First-principles data

c-elemental silicon, Au–F defect pair (Au_Si–F_i), charge state -1, total spin 1/2, point group approx. Cs / DFT-HSE06 (remark: sensitive to the k-mesh) / net spin on all the Au atoms: 0.17 electrons / net spin on all the F atoms: 0.01 electrons / net spin on all the Si atoms: 0.82 electrons